First-principles data

With DFT (r2SCAN), we obtain for a neutral H interstitial in Y3PtGa3 in P-1 (28-atom cell) a density of states within about 0.4 eV of the Fermi level of 0.556 states/eV per atom.
Calculations on the point defect Mn_Pt (site 1 of 4) in beta-NbPt3 (4.17% Mn) with r2SCAN+rVV10 yield a density of states within about 0.4 eV of the Fermi level of 0.481 states/eV per atom, a spin polarisation near the Fermi level of -9.49 %, a net spin moment of the cell of 3.582 μB and a largest spin moment on one atom of 3.902 μB.
Calculations on SrCu2O3 in Cmmm with DFT (PBEsol) yield a density of states within about 0.4 eV of the Fermi level of 0.310 states/eV per atom.
Calculations on the point defect Ru_Pd in FeSi-type PdAl (1 in 16) with r2SCAN+SOC yield a density of states within about 0.4 eV of the Fermi level of 0.332 states/eV per atom.
Calculations on the neutral point defect v_Mo (site 4 of 4) in TiMo7 in P4/mmm (32-atom cell) with SG4 yield a density of states within about 0.4 eV of the Fermi level of 0.691 states/eV per atom.
With optB88-vdW, we obtain for TcBr3 (technetium tribromide) in Pmmn a density of states within about 0.4 eV of the Fermi level of 0.955 states/eV per atom.
Calculations on the point defect Fe_Ir in Sr2IrCoSi2 in P-4m2 (1 in 4) with HSE12s yield a density of states within about 0.4 eV of the Fermi level of 0.442 states/eV per atom.
With BLYP, we obtain for Sc2IrNiPt2 in C2/m a density of states within about 0.4 eV of the Fermi level of 0.833 states/eV per atom.
Calculations on Ti5SiCN3 in Imm2 with BEEF-vdW yield a density of states within about 0.4 eV of the Fermi level of 0.460 states/eV per atom.
Calculations on the point defect Tl_In in Hf2Au2In in P42/mnm (1 in 8) with HISS yield a density of states within about 0.4 eV of the Fermi level of 0.383 states/eV per atom.
Calculations on S substituting for N (next to 3 Hf and 3 Sc) in Sc4Hf3TaN8 in R-3m (1 in 16) with DFT (r2SCAN) yield a density of states within about 0.4 eV of the Fermi level of 0.261 states/eV per atom.
Calculations on MnCrPt6 in P4/mmm with DFT-LDA yield a density of states within about 0.4 eV of the Fermi level of 1.002 states/eV per atom, a spin polarisation near the Fermi level of 53.40 %, a largest spin moment on one atom of 3.636 μB, an orbital moment of the most magnetic element of 0.054 μB and an energy of mixing from MnPt3 and CrPt3 in the Pm-3m structure of 4.871 meV/atom.
With SOGGA, we obtain for the point defect Zr_Ba in Ba2Mg3Ag in R-3m (1 in 8) a density of states within about 0.4 eV of the Fermi level of 0.893 states/eV per atom.
With BEEF-vdW, we obtain for the neutral point defect v_Pt (next to 8 Ni and 4 Pt) in NiPt in C2/m (32-atom cell) a density of states within about 0.4 eV of the Fermi level of 1.430 states/eV per atom, a spin polarisation near the Fermi level of -47.85 %, a net spin moment of the cell of 16.32 μB and a largest spin moment on one atom of 0.821 μB.
With HSE12s, we obtain for Zr5ZnPb3 in P63/mcm a density of states within about 0.4 eV of the Fermi level of 0.576 states/eV per atom.
With DFT (r2SCAN), we obtain for a neutral vanadium-on-Co antisite (next to 12 Co) in VCo7 in Fm-3m (32-atom cell) (remark: doubtful) a density of states within about 0.4 eV of the Fermi level of 0.848 states/eV per atom, a spin polarisation near the Fermi level of -73.68 %, a net spin moment of the cell of 32.14 μB and a largest spin moment on one atom of 2.057 μB.
Calculations on ordered Sr0.5Ca1.5AgPd in P-4m2 with hybrid DFT (HSE06) yield a density of states within about 0.4 eV of the Fermi level of 0.371 states/eV per atom.
Calculations on the point defect Cr_Al (next to 6 Al and 8 Ru) in Ru2Al3 in I4/mmm (1 in 15) with DFT (PBEsol) yield a density of states within about 0.4 eV of the Fermi level of 0.432 states/eV per atom, a spin polarisation near the Fermi level of 21.99 %, a net spin moment of the cell of 1.752 μB and a largest spin moment on one atom of 1.777 μB.
With HISS, we obtain for Ca3Mg3Pd5AuGa6 in P31m (far pair) a density of states within about 0.4 eV of the Fermi level of 0.322 states/eV per atom.
With DFT (r2SCAN), we obtain for Au5Ag6Sn in Immm a density of states within about 0.4 eV of the Fermi level of 0.277 states/eV per atom.
With DFT (PBEsol), we obtain for monoclinic barium bismuthate in C2/m a density of states within about 0.4 eV of the Fermi level of 0.085 states/eV per atom.
With AM05, we obtain for TaCo6Ga in P4/mmm a density of states within about 0.4 eV of the Fermi level of 1.256 states/eV per atom, a spin polarisation near the Fermi level of -56.03 % and a largest spin moment on one atom of 1.491 μB.
With r2SCAN+D3(BJ)-ATM, we obtain for the neutral point defect v_In (next to 9 Ag and 3 In) in Ag5In4 in P-1 (36-atom cell) a density of states within about 0.4 eV of the Fermi level of 0.320 states/eV per atom.
Calculations on the point defect F_O in La5Si3O in Fmmm (1 in 4) with HSE12s (remark: doubtful: the cells may differ in a second way, such as a distortion that only some of them made, so their differences needn't come from the stated change) yield a density of states within about 0.4 eV of the Fermi level of 0.686 states/eV per atom.